hydrogen-occupied oxygen vacancy (one H) in a-In-Sn-Zn-O, metal atomic ratio In:Sn:Zn = 1:1:1, over 12 sampled electron-trap-capable sites, E<sub>C</sub> − E<sub>F</sub> = 0 eV | hybrid DFT (HSE06) (remark: a learned potential made the glass; not checked against measurements) | proportion of sites with equilibrium charge state +1 100 %
interstitial H in amorphous In-Ti oxide (In:Ti = 5:1), 17 sampled sites that can trap electrons, Fermi level at the conduction band minimum | HSE06 (relaxed in HSE06) (remark: a learned potential made the glass; not checked against measurements; single trapped electrons weren't searched, and may be lower in hybrids) | proportion of sites with equilibrium charge state +1 100 %